Calculated properties

Si–O bond cleavage by aqueous H₂F₃⁻ at Si(OH)₂-O in the Si(OH)₂O(SiH₂O) ring (a cluster model of strained SiO₂), with 3 extra explicit water molecules and 1 M etchant, via an associative route / ωB97M-V/C-PCM//B3LYP-D4 (remark: this method missed its lab check; the change with temperature is unreliable) / per-bond log10 TST rate (rate in s⁻¹) for 1 M etchant at T = 80 °C: 6.8
V_O plus 2 N replacing 2 neighboring O, near the a-La₂O₃/a-SiO₂ heterointerface, 1.8 Å deep in a-La₂O₃, measured from interface 1 / HSE06 (remark: one site in one model; involves a charge at which two N have bonded as N2 or its anion; a lower electronic state wasn't relaxed; the defect moves or rebonds away from this site; includes a wider rearrangement of the stack; an unsure charge correction; this method missed its lab check) / E_t − E_v (+5/+4), a-La₂O₃: 2.61 eV / E_t − E_v (+4/+2), a-La₂O₃: 2.74 eV
clean monoclinic HfO₂(001) substrate after CF₄ adsorption, molecular adsorption, coverage 0.95 nm⁻² / HSE06-D3//r2SCAN+rVV10 (remark: not checked against measurements; the surface is metastable, as it has a lower form) / E_ad (negative values indicate attraction to the surface): -0.25 eV
one O₂ molecule on free-standing pristine monolayer InSe / RPBE-D3(0) on r2SCAN+rVV10 geometries (remark: r2SCAN+rVV10 missed its lab check on the few such cases measured; the molecule can also react with the sheet) / E_ads (physisorption, negative = bound): -0.073 eV
4H-SiC, Ti_{Si}-Si_{C} complex, 4H polytype, charge +3, spin 1/2, on the quasi-cubic site of C and the quasi-cubic site of Si, about Cs symmetry, nucleus: Si with 3 C at 1.87 to 1.91 Å, 2.65 Å from the atom with the most spin, mean of 2 alike / PBEsol on HSE06 geometries (remark: the ground state is unsure) / integrated spin magnetization in the atom's Voronoi volume: 0.104 electrons
AlN(10-10) with 1 ML NH₂ atop surface Al and 1 ML H atop surface N (one per site), band of the bend of NH bonded to Al and Hf (mixed with the Al-N stretch of NH2 bonded to Al; the lower in wavenumber of 2 such; one mode per cell) at the reacting site after the step N-H* + HfCl4 → N-HfCl3* + HCl, lateral cell size 0.9 nm² / r2SCAN+rVV10 (remark: noisy force constants; the product may have lower forms) / ω_harm: 754 cm^-1
ZB BeO containing 16.7% magnesium (cation basis), unstressed, disorder represented by a single Be₄₀Mg₈O₄₈ quasirandom cell / r²SCAN (remark: not checked against measurements) / energy above the wurtzite phase: 33.2 meV per formula unit
the transition state of the gas-phase oxidative addition Rh(CH2CHCH2)(CO) + CH3OH → RhH(CH2CHCH2)(CH3O)(CO), singlet path / ωB97X-D3(BJ) / length of the breaking O–H bond: 1.58 Å / MBO(O–H) for the breaking bond: 0.27 / distance between the Rh and O atoms of the bond being made: 2.04 Å / Mayer bond order of the forming Rh-O bond: 0.50 / distance between the Rh and H atoms of the bond being made: 1.53 Å / Mayer bond order of the forming Rh-H bond: 0.73
hydroxylated rutile SnO2(110), with 4.7 terminal OH and 4.7 bridging OH per nm², reaction O-H* + InMe2(dmp) → O-InMe(dmp)* + CH4 (first ligand exchange; dmp = 3-dimethylaminopropyl), 1.29 nm² cell / HSE06-D3(BJ)//r2SCAN+rVV10 (remark: r2SCAN+rVV10 missed its lab check on barriers; a barrierless path may exist; a higher saddle may lie on the way; other bonds change too; sensitive to the slab's thickness) / ΔE‡ (from the adsorbed state): 0.29 eV / saddle-point energy relative to the separated reactants: -0.47 eV / E_b,rev referenced to the adsorbed products: 1.72 eV / energetic span of the reaction path, desorption included (largest rise from any state to a later one): 0.29 eV
Al(Me-amd)(C₂H₅)* → Al(C₂H₅)* + Me-amd* on Al/Ru-terminated RuAl(110), Me-amd: N,N'-dimethylacetamidinate / RPBE//rev-vdW-DF2 (remark: this method puts whole depositions too far uphill) / ΔE_r (each adsorbed species calculated separately): -0.21 eV
Mo3Si [Pm-3n], free-standing 0.64 nm diameter [110] nanowire, 15 atoms per repeat, as Mo11Si4 / PBEsol on rescaled r2SCAN geometries (remark: not checked against measurements) / energy per atom relative to the bulk crystal at 0 K (excess atoms referenced to diamond-structure Si): 1.789 eV atom⁻¹ / nominal-area surface energy γ (0 K, excess atoms at the chemical potential of bulk Si in the diamond structure): 3.15 J/m^2
P6₃mc phase of GaN with 1.39% of its nitrogen atoms replaced by arsenic (6.1×10²⁰ cm⁻³), neutral dopants arranged periodically, fixed undoped r2SCAN cell, without spin-orbit interaction / r²SCAN (remark: not checked against measurements) / host-band free-carrier density normalised to the dopant density: 0.00
Ti diffusion along the Σ5 (001) twist grain boundary in bcc Mo / PBEsol (remark: the same calculation in r2SCAN missed its lab check) / activation enthalpy of diffusion in the [310] direction, including any defect formation enthalpy: 2.68 eV / activation enthalpy of diffusion in the [-130] direction, including any defect formation enthalpy: 2.68 eV / activation energy in the easiest direction minus the bulk value: -1.71 eV / E_a,gb(min) − E_a,bulk + ΔE_seg: -1.53 eV
gaseous BMe2(tBu), name: (tert-butyl)dimethylborane / binary-encounter-Bethe (BEB) theory on G0W0 levels//ωB97X-D3(BJ) (remark: not checked against measurements) / energy of the electron-impact ionisation cross-section maximum: 72 eV
InAs(001)-β2(2×4), clean, reaction AsH2C(CH3)3(g) → AsHC(CH3)3* + H* (dissociative adsorption; AsHC(CH3)3 goes to the In atom and H to the As atom) at a threefold atom at the trench's edge and the dimer atom that it bears (bare In and bare As), 2.96 nm² slab cell / RPBE//r2SCAN+rVV10 (remark: r2SCAN+rVV10 missed its lab check on barriers) / ΔE‡ (from the adsorbed state): 0.87 eV / saddle-point energy relative to the separated reactants: 0.84 eV / reverse activation barrier E_a(rev): 0.71 eV
Sb(N(CH₃)₂)3 + CH₃ → Sb(CH₃NCH₂)(N(CH₃)₂)2 + CH₄ in the gas phase / transition-state theory with Eckart tunneling on r2SCAN-D4//ωB97X-D3(BJ) / common logarithm of the high-pressure limiting rate coefficient in cm³ molecule⁻¹ s⁻¹ at 100 °C: -14.8 / common logarithm of the high-pressure limiting rate coefficient in cm³ molecule⁻¹ s⁻¹ at 200 °C: -14.5 / common logarithm of the high-pressure limiting rate coefficient in cm³ molecule⁻¹ s⁻¹ at 300 °C: -14.2 / common logarithm of the high-pressure limiting rate coefficient in cm³ molecule⁻¹ s⁻¹ at 400 °C: -14.0
gas-phase dissociation Nb(O)HEt2 → Nb(O)Et2 + H / CCSD(T)//ωB97X-D3(BJ) (remark: not checked against measurements; some of this molecule's thresholds have a large triples correction) / bond dissociation energy at 0 K: 3.08 eV
amorphous multicomponent oxide with In, Ga and Zn cations in a mole ratio of 10:1:1, O atom (neighbours In at 2.06 Å (which has 5 O), In at 2.10 Å (5 O), In at 2.17 Å (5 O); 2.54 Å from the defect) at an O vacancy (charge 0; the missing O was bonded to 3 In and 1 Ga; nearest metals Ga at 1.5 Å, In at 2.2 Å, In at 2.2 Å, In at 2.8 Å and In at 3.6 Å) / LAK on r2SCAN geometries (remark: such values missed their lab check; a learned potential made the glass; the structure isn't a minimum in HSE06; includes a lasting rearrangement of the glass) / ¹⁷O QCC (C_Q): 5.36 MHz / η (EFG): 0.73
amorphous GeS2, reaction Ge-S + H2S → Ge-SH + H-S of one molecule with one Ge-S bond, at one 2.15 Å bond picked for a low transition state, with the attacked Ge bonded to 3 S, and the leaving S to 2 Ge at an angle of 105° to the bond / PBE0-D3(BJ) on r2SCAN+rVV10 geometries (remark: the same calculation in r2SCAN+rVV10 missed its lab check on reaction energies; a learned potential made the glass; the attacked bond doesn't fully break) / Δ_rE relative to the infinitely separated molecule and glass, negative if exoergic: -1.04 eV
clean In₀.₅Ga₀.₅As(110) surface, etch step *Ga + *AsH2 + HF(g) → *Ga-F + AsH3(g) (HF turning AsH2 into AsH3, with its F going to Ga; once the site has reacted with 2 HF), periodic slab with a lateral area of 1.46 nm² / RPBE//r2SCAN+rVV10 (remark: not checked against measurements; a higher saddle may lie on the way; the alloy is an ordered stand-in; the saddle covers only a later part of the step; the saddle covers only part of the step) / reverse activation barrier with respect to the adsorbed final state: 0.14 eV
hydroxylated monoclinic ZrO2(001), with 7.5 bridging OH per nm², band of the bend of OH bonded to two Zr (the 3rd highest in wavenumber of 3 such; 2 modes per cell) at the reacting site before the step O-H* + HfCl4 → O-HfCl3* + HCl, 1.1 nm² cell / rev-vdW-DF2 (remark: such values missed their lab check in r2SCAN+rVV10; less sure, as it couples to atoms that were held) / intensity-weighted mean harmonic frequency: 577 cm^-1
amorphous multicomponent oxide with In, Ga and Zn cations in a mole ratio of 5:1:6, In atom (bonded to 4 O; to 5 O without the defect; 2.48 Å from the defect) at an O vacancy (charge +2; the missing O was bonded to 3 In and 1 Ga; nearest metals In at 2.4 Å, In at 2.5 Å, Ga at 2.6 Å, In at 2.8 Å and Zn at 3.4 Å) / r²SCAN (remark: not checked against measurements; a learned potential made the glass; without the cell's charged background, about 0.2 eV higher per unit of positive charge; with the core hole its sign may differ) / In 1s XPS binding energy shift (initial-state approximation) referenced to the mean of all In sites in the defect-free film: 0.08 eV / initial-state In 1s core-level binding energy shift relative to the same atom in the defect-free structure: 0.44 eV
Si-H bond oxidation by HOCl in aqueous solution (Si cluster model Si(SiH₃)₃-H), 3 additional explicit water molecules, 1 M etchant, single-step oxidation / PBE0-D3(BJ)/SMD//B3LYP-D4 (remark: this method missed its lab check; only the oxidant's O transfer was searched, and its Cl transfer may be much faster) / per-bond log10 TST rate (rate in s⁻¹) for 1 M etchant at T = 25 °C: -7.1
gas-phase silylation Ti(N(CH3)2)2Cl2 + Si2H6 → Ti(N(CH3)2)(SiH3)Cl2 + SiH3N(CH3)2 / ωB97X-D3(BJ) / distance between the Ti and N atoms of the reacting bond in the first reactant: 1.84 Å / Mayer bond order in reactant 1 of the Ti–N bond involved in the reaction: 1.15 / Hirshfeld partial charge on the Ti atom of the first reactant: 0.45 e / interatomic distance of the second reactant's Si–Si bond involved in the reaction: 2.33 Å / Mayer bond order for the Si-Si bond of the second reactant that undergoes reaction: 0.95 / Hirshfeld partial charge on Si at the reaction site of the second reactant: 0.2 e
InP [F-43m, No. 216], Al_In at the In core of the 30° Shockley partial dislocation, Burgers vector 1/6⟨112⟩, line along ⟨110⟩, glide plane (111), core structure: glide set, with its core atoms paired along the line, one defect per 16.7 Å of line / r²SCAN / shortest interatomic distance to Al at the core in charge state 0: 2.35 Å / Löwdin charge on Al at the dislocation core in charge state 0: 0.42 e / distance r from the core center, most stable site, charge state 0: 4.2 Å / percentage excess in Voronoi volume, in the pristine core, at its preferred site in charge state 0: -1.8 %
gaseous Si(NMe2)(OEt), name: (dimethylamido)(ethoxo)silicon / G0W0@ωB97X-D3(BJ)//ωB97X-D3(BJ) (remark: not checked against measurements) / binding energy of occupied level 15, counted from the highest, with levels of like energy grouped: 20.4 eV / binding energy of occupied level 16, counted from the highest, with levels of like energy grouped: 20.9 eV / binding energy of occupied level 17, counted from the highest, with levels of like energy grouped: 23.0 eV / binding energy of occupied level 18, counted from the highest, with levels of like energy grouped: 24.1 eV / binding energy of occupied level 19, counted from the highest, with levels of like energy grouped: 27.8 eV / binding energy of occupied level 20, counted from the highest, with levels of like energy grouped: 30.8 eV
aqueous cleavage of the Si-O bond of Si((CH2)3NH2)(OH)2-OSiH3 (a cluster model of a low-k film or a silane's monolayer) by acid hydrolysis with H3O⁺, microsolvated by 3 extra waters, 1 mol/L etchant, associative route, not the most favorable path found / r2SCAN-D4/SMD//B3LYP-D4 (remark: this method missed its lab check) / effective activation Gibbs energy at 25 °C (maximum rise above the lowest preceding minimum, reactants included): 85.0 kJ/mol
bilayer of GaSe-type GaInTe2 (Te-Ga-In-Te from the bottom) on GaSe-type GaInTe2 (Te-In-Ga-Te from the bottom) sliding from AbbA BccB to AbbA CaaC stacking, bottom-up stacking notation, uppercase anions / rev-vdW-DF2 (remark: not checked against measurements) / in-plane lattice parameter a constrained to the monolayer value: 4.205 Å / electrostatic potential step change (top − bottom, in vacuum): 115.0 mV / out-of-plane 2D switchable polarisation (magnitude of ΔP_z/2): 0.509 pC/m / C11 component of the monolayer's 2D stiffness tensor: 49.5 N/m / C12 component of the monolayer's 2D stiffness tensor: 11.6 N/m
the reactant complex of the gas-phase ligand exchange IrHF5 + BH3 → IrH2F4 + BH2F, quartet / PW6B95-D3(BJ)//ωB97X-D3(BJ) (remark: not checked against measurements; strong spin-orbit coupling is left out) / enthalpy change from the free reactants at 298 K: -121.8 kJ/mol
RhSi [Pnma, No. 62], Sb_{Si} / r²SCAN (remark: not checked against measurements) / Sb impurity formation energy, referenced to bulk Sb and bulk Si: 1.41 eV
clean Si(001)-2×1, band of the P-H stretch of PH2 bonded to Si (2 modes per cell) at the reacting site after the step PH3(g) → PH2* + H* (at the two atoms of one dimer (bare Si and bare Si)), 2.4 nm² cell / PBEsol (remark: not checked against measurements; the product may have lower forms) / infrared intensity I_⊥ (per cell, field perpendicular to the surface plane): 2.8 km/mol
superlattice of alternating (001) layers of perovskite SrTiO₃ and CaTiO₃, 3 and 1 cation planes in turn, stress-free, space group Pmc21, pseudocubic axes a ≤ b, single domain at 0 K and fixed strain / r2SCAN+rVV10 with PBEsol's Born charges and ε∞ (remark: this method missed its lab check; functionals disagree over twofold along one direction; the cell is polar, so this may be a frozen ferroelectric's response; omits the quantum motion that keeps real SrTiO3 non-polar) / mean static dielectric constant ε_0: 278 / out-of-plane ε_s: 424 / static κ along the a axis: 205 / ε_b(0): 205 / ε_c(0): 424